| compound | system | method | remark | binding energy Eb of the hafnium 4f7/2 level with respect to the vacuum level of the surface without adsorbates (calibrated to one measured line) [eV] |
|---|---|---|---|---|
| clean (001)-oriented monoclinic HfO2 surface | surface Hf atom (bonded to 4 O and H; 0.9 Å below the adsorbate-free surface's top heavy atom) beside intact adsorbed B2H6, coverage 0.95 × 10¹⁴ cm⁻² | PBEsol ΔSCF on r2SCAN+rVV10 geometries | its lab check passed, but had no case like this; the surface is metastable, as it has a lower form; its calibration, in a metal, may not carry over; at best metastable, as a reacted form is lower; a bond of the surface opens; less sure for a transition metal in a compound | 22.10 |